Simulation summary

At the r2SCAN with HSE06's shift level, glassy Nb-Ta-O (cation ratio Nb:Ta = 59:41) (remark: a learned potential made the glass) shows a calculated Tauc band gap of 4.29 eV and a n(633 nm) of 2.157.
According to DFT-r2SCAN, glassy tin aluminum zinc oxide (Al/(Sn+Al+Zn) = 0.36, Zn/(Sn+Al+Zn) = 0.11) (remark: a learned potential made the glass) has a static dielectric constant of 12.3.
At the DFT-r2SCAN level, glassy IGTO (In:Sn:Ga = 61:27:12) (remark: a learned potential made the glass) shows a static dielectric constant of 15.2.
At the DFT-r2SCAN level, glassy SiCaON (23 at.% Si, 17.4 at.% Ca, 51.8 at.% O and 7.7 at.% N) (remark: a learned potential made the glass) shows a static dielectric constant of 8.93.
At the DFT-r2SCAN level, glassy ITO (In:Sn = 53:47) (remark: a learned potential made the glass) shows a static dielectric constant of 15.9.
At the DFT-r2SCAN level, glassy Se-Ge-Te (33 at.% Ge and 32 at.% Te, balance Se) (remark: a learned potential made the glass) shows a static dielectric constant of 13.6.
According to r2SCAN+rVV10, glassy silicon phosphorus zirconium boron oxide (P/(Si+P+Zr+B) = 0.3, Zr/(Si+P+Zr+B) = 0.19, B/(Si+P+Zr+B) = 0.16) (remark: a learned potential made the glass) has a ρ of 2.795 g/cc, a Young's modulus of elasticity of 66.8 GPa, a mean cationic coordination number ⟨CN⟩ of 4.23, an average bond distance of 1.694 angstrom and a per-atom formation energy of -2.82 eV atom⁻¹.
At the r2SCAN with HSE06's shift level, glassy hafnium aluminum zirconium oxide (Al/(Hf+Al+Zr) = 0.39, Zr/(Hf+Al+Zr) = 0.09) (remark: a learned potential made the glass) shows a calculated Tauc band gap of 5.55 eV and a n(633 nm) of 1.977.
According to DFT-r2SCAN, glassy SiAlON (34.9 at.% Si, 4.3 at.% Al, 29.8 at.% O and 31 at.% N) (remark: a learned potential made the glass) has a static dielectric constant of 6.87.
According to DFT-r2SCAN, glassy indium aluminum silicon tin oxide (Al/(In+Al+Si+Sn) = 0.2, Si/(In+Al+Si+Sn) = 0.06, Sn/(In+Al+Si+Sn) = 0.06) (remark: a learned potential made the glass) has a static dielectric constant of 12.7.
At the DFT-r2SCAN level, glassy tantalum barium oxide (Ba/(Ta+Ba) = 0.36) (remark: a learned potential made the glass) shows a static dielectric constant of 14.6.
According to DFT-HSE06, amorphous As24Ge6Se70 (remark: a learned potential made the glass) has a calculated energy gap excluding band tails of 2.17 eV.